Compound  Symmetry  System  Functional  Remark  Result  expt.
Hg$_{2}$(HF)(OH)$_{2}$F$_{2}$ (10$\bar{2}$)  P2$_{1}$, no. 4  -  band alignment in G0W0 (on r2SCAN's bands)  -  E$_{vac}$ − E$_{VBM}$ at the G0W0 level 9.34 eV; E$_{vac}$ − E$_{CBM}$ (G0W0, most stable face) 4.55 eV  -
AuInO$_{2}$F$_{2}$ (100)  P2/m, no. 10  -  band alignment in G0W0 (on r2SCAN's bands)  -  E$_{vac}$ − E$_{VBM}$ at the G0W0 level 8.77 eV; E$_{vac}$ − E$_{CBM}$ (G0W0, most stable face) 5.44 eV  -
La$_{3}$ZnAlSeS$_{6}$ (001)  P2$_{1}$, no. 4  -  band alignment in G0W0 (on r2SCAN's bands)  -  E$_{vac}$ − E$_{VBM}$ at the G0W0 level 6.58 eV; electron affinity χ at the G_0W_0 level 2.95 eV; CBM energy above the H⁺/H₂ redox level at pH 7 (G₀W₀) 1.08 eV; E(O2/H2O) − E$_{VBM}$ (G0W0, pH 7) 1.32 eV; G₀W₀ minimum band-edge margin for overall water splitting at neutral pH on the lowest-energy surface 1.08 eV  -
Fr3SbTe3  R3m  (11-20) surface, atoms: as cut  band alignment in G0W0 (on r2SCAN's bands)  -  E$_{vac}$ − E$_{VBM}$ at the G0W0 level 4.65 eV; electron affinity χ at the G_0W_0 level 2.10 eV  -
BiSc2SbO8  P2/c  (21-1) surface  band alignment in G0W0 (on r2SCAN's bands)  about 2.1 eV less on a face of like energy  E$_{vac}$ − E$_{VBM}$ at the G0W0 level 8.92 eV; E$_{vac}$ − E$_{CBM}$ (G0W0, most stable face) 5.46 eV  -
AlGeAsO$_{6}$ (100)  P4$_{2}$nm, no. 102  -  band alignment in G0W0 (on r2SCAN's bands)  -  E$_{vac}$ − E$_{VBM}$ at the G0W0 level 10.19 eV; E$_{vac}$ − E$_{CBM}$ (G0W0, most stable face) 5.33 eV  -
2H-gallium(II) sulfide (0001)  -  -  band alignment in G0W0 (on r2SCAN's bands)  -  E$_{vac}$ − E$_{VBM}$ at the G0W0 level 6.72 eV; E$_{vac}$ − E$_{CBM}$ (G0W0, most stable face) 3.95 eV  GaS (P63/mmc): ionisation energy 6.5 eV
Nb$_{2}$Mo$_{3}$O$_{14}$ (010)  Imm2, no. 44  -  band alignment in G0W0 (on r2SCAN's bands)  the crystal distorts in a learned potential  E$_{vac}$ − E$_{VBM}$ at the G0W0 level 9.54 eV; E$_{vac}$ − E$_{CBM}$ (G0W0, most stable face) 6.81 eV  -
InO(NO$_{3}$)  Pcca, no. 54  (010)-oriented surface  band alignment in G0W0 (on r2SCAN's bands)  -  E$_{vac}$ − E$_{VBM}$ at the G0W0 level 10.76 eV; E$_{vac}$ − E$_{CBM}$ (G0W0, most stable face) 6.37 eV  -
Ga3IO8  Cmmm  (010) surface  band alignment in G0W0 (on r2SCAN's bands)  -  E$_{vac}$ − E$_{VBM}$ at the G0W0 level 9.14 eV; E$_{vac}$ − E$_{CBM}$ (G0W0, most stable face) 6.77 eV  -
Ge5O(AsO4)6  R-3  (11-20) surface  band alignment in G0W0 (on r2SCAN's bands)  about 0.5 eV less on a face of like energy  E$_{vac}$ − E$_{VBM}$ at the G0W0 level 12.11 eV; E$_{vac}$ − E$_{CBM}$ (G0W0, most stable face) 6.00 eV  -
lithium tetrasilicate (100)  Pmc2$_{1}$, no. 26  -  band alignment in G0W0 (on r2SCAN's bands)  -  E$_{vac}$ − E$_{VBM}$ at the G0W0 level 9.23 eV; electron affinity χ at the G_0W_0 level 0.11 eV  -